[GW (G0W0@PBE)] YScInN3 (space group P3m1): computed smallest direct gap = 2.861 eV
[PBE0@PBE] GeN4Si2 (space group No. 11), -1% equibiaxial strain in (001): computed smallest direct gap = 6.027 eV
[DFT (PBE)] PbSn3Te4 (space group No. 221) (remark: doubtful: the gap is so narrow that the bands may be crossed or inverted): computed smallest direct gap = 0.079 eV
[HSE06@PBE] CaZrO3 (calcium zirconium trioxide) (space group No. 156), -2% equibiaxial strain in (0001): computed smallest direct gap = 5.543 eV